Calculated properties

CaC₂ (I4/mmm, #139), r2SCAN-optimized structure / RPA / atomization energy per atom: 5.48 eV atom⁻¹
La₅Si₃ (I4/mcm, #140) / r²SCAN / atomization energy per atom: 4.88 eV atom⁻¹
D8m Cr₅Si₃ / r²SCAN / atomization energy per atom: 4.12 eV atom⁻¹
cubic TaN, r2SCAN-optimized structure / RPA / atomization energy per atom: 7.37 eV atom⁻¹ [experimental value: TaN (hexagonal, P-62m): cohesive energy 7.8 eV per atom (atomization enthalpy at 298 K, thermochemical cycle)]
SrBi₂Nb₂O₉ (Cmc2₁, #36) / r²SCAN / atomization energy per atom: 5.69 eV atom⁻¹
AlI₃ (P2₁/c, #14), structure relaxed with r2SCAN+rVV10 / RPA / atomization energy per atom: 2.52 eV atom⁻¹ [experimental value: cohesive energy 2.46 eV per atom (heats of formation)]
Cs₂SnP₂Se₆ (P2₁/c, #14) / r²SCAN / atomization energy per atom: 3.14 eV atom⁻¹
CuSCN (Pbca) / r²SCAN+rVV10 / atomization energy per atom: 4.78 eV atom⁻¹
scheelite-type PbMoO₄ / r²SCAN / atomization energy per atom: 5.28 eV atom⁻¹
K₂O₂ (Cmce, #64) / r²SCAN+rVV10 / atomization energy per atom: 3.11 eV atom⁻¹
orthorhombic CoP / r²SCAN / atomization energy per atom: 4.56 eV atom⁻¹
ThOS (P4/nmm, #129) / r²SCAN / atomization energy per atom: 7.27 eV atom⁻¹